Within r²SCAN, a (131) slab of monoclinic MgZr2N3 (space group C2/m) is found to have a work function of 2.26 eV.
Within HSE, monoclinic Sr8AgCu15O16 (space group C2/m) is found to have a computed band gap with spin-orbit coupling of 3.13 eV, a density of 5.61 g/cm³ and an energy above competing phases of 19 meV/atom.
The (111) surface of Sc6Rh2In (space group Immm) was studied in r²SCAN, where its work function equals 3.69 eV.
Within r2SCAN+rVV10, without spin-orbit coupling, at 300 K, tetragonal MgCdZn2Se4 (space group I-42m) is found to have a density-of-states mass of the electrons of 0.15 mₑ and a density-of-states mass of the holes of 1.87 mₑ.
Nb2Tc2C3 (space group C2/m) was studied in r²SCAN, where its density equals 8.31 g/cm³, its cohesive energy equals 7.17 eV/atom and its states at Fermi level equals 0.457 per eV per atom.
Within r2SCAN+rVV10, PtVTe5 (space group Cmcm) (no spin) is found to have a density of 7.82 g/cm³, a cohesive energy of 3.68 eV/atom and a states at Fermi level of 0.226 per eV per atom.
hexagonal Ba5Ru2O10 (space group P63/mmc) was studied in HSE, where its computed least direct gap equals 2.34 eV.
monoclinic Ba2SiSe4 (space group P21/m) was studied in HSE, where its computed least direct gap equals 3.27 eV and its computed band gap with spin-orbit coupling equals 3.21 eV.
Within r²SCAN, zircon gadolinium vanadate is found to have a largest atomic moment of 6.88 μB, a magnetisation of 0.00 T and a lead of parallel spins over the best other order of -1 meV per magnetic atom.
The (101) surface of SrZnAl (space group Pnma) (slab: large) was studied in RPBE, where its adsorption energy of H by RPBE equals -0.30 eV, its adsorption energy of N by RPBE equals -0.84 eV and its adsorption energy of H less that of N by RPBE equals 0.53 eV.
malayaite (CaSnSiO5) was studied in HSE, where its computed least direct gap equals 5.51 eV.
The (110) surface of Heusler Ni2NbGa (space group Fm-3m) (no spin) was studied in r2SCAN+rVV10, where its work function equals 4.45 eV.
Within HSE, hexagonal perovskite Ba5Ta4O15 is found to have a computed band gap of 4.64 eV. In the lab, it shows an optical gap of 4.06 eV (undoped).
A (001) slab of monoclinic K2Nb3F9 (space group C2/m) was studied in HSE06, as a correction to r2SCAN+rVV10, where its ionisation energy by HSE06 equals 4.47 eV and its electron affinity by HSE06 equals 2.24 eV.
Within r2SCAN+rVV10, chalcopyrite MgSnAs2 (gap: G0W0, wavelength: 589, thickness: 500) is found to have a computed Kane energy of the transition across the least direct gap of 3.87 eV.
monoclinic CaAsS3 (space group C2/m) was studied in derived from HSE06, and from the study of self-trapping (r2SCAN+rVV10, with the carrier's self-interaction removed), with any spin-orbit correction, where its computed band gap, with any spin-orbit shift, less the depth of the self-trapped hole's level equals 2.38 eV.
LuMn2Ga2C (space group P4/mmm) was studied in r²SCAN, where its energy of formation equals -0.36 eV/atom.
α-tin (space group Fd-3m) was studied in r2SCAN+rVV10, where its density equals 5.66 g/cm³, its cohesive energy equals 3.47 eV/atom and its states at Fermi level equals 0.013 per eV per atom. Experimentally, it has a density of 5.76 g/cm³ (α, 293 K) and a cohesive energy of 72 kcal/mol, or 3.12 eV per atom (grey tin, diamond structure, enthalpy of atomisation at 298 K).
A (110) slab of cubic Sr16Ge15TaO48 (space group Fm-3m) was studied in r²SCAN, where its surface energy equals 1.43 J/m2.
tetragonal Ni2BiS (space group I4/mmm) was studied in r2SCAN+rVV10, where its volume equals 16.7 Å³/atom.
Within r²SCAN, chalcopyrite silver indium sulfide (space group I-42d) is found to have an electronic permittivity by r2SCAN of 6.48.
Within HSE, cubic Mg3BeTe4 (space group P-43m) is found to have a computed least direct gap of 3.24 eV and a computed band gap with spin-orbit coupling of 2.95 eV.
monoclinic ZnHf6N3 (space group P21/m) was studied in r²SCAN, where its surface energy of the lowest termination of the easiest face equals 1.67 J/m² and its work function of the lowest termination of the easiest face equals 4.16 eV.
rhombohedral Fe3SnSi (space group R-3m) was studied in r²SCAN, where its bulk modulus equals 123 GPa.
Cu8NiV7O32 (space group Cm) was studied in r2SCAN+U+rVV10, where its bulk modulus equals 75 GPa.
Within r²SCAN, cubic Li2IrAl (space group F-43m) is found to have a volume of 13.1 Å³/atom.
Within r2SCAN+rVV10, Al2SbP (space group R3m) is found to have a net moment of 0.00 μB/atom.
Interstitial fluorine in monoclinic HgCd2Te3 (space group Cc) was studied in the study of a defect (r2SCAN+rVV10, against HSE06's band edges), where its defect's formation energy in mid-gap, under the growth that favours it equals 0.81 eV and its interstitial's formation energy in mid-gap, from its element equals -2.47 eV.
Within HSE06+D3, monoclinic Cu2Ga2Te3Se (space group C2) is found to have a net moment of 0.00 μB/atom.
Interstitial zinc in orthorhombic CaLu2O4 (space group Pnma) was studied in r2SCAN, against HSE06's band edges, where its defect's donor level, below the conduction-band bottom equals 1.36 eV, its defect's acceptor level, above the valence-band top equals 4.71 eV and its defect's deepest level, from the nearer band edge equals 1.36 eV.
Within r²SCAN, rhombohedral Ti4C3P (space group R-3m) is found to have a net moment of 0.00 μB/atom.
A (001) slab of orthorhombic TaMoB (space group Cmcm) was studied in r²SCAN, where its work function equals 3.85 eV.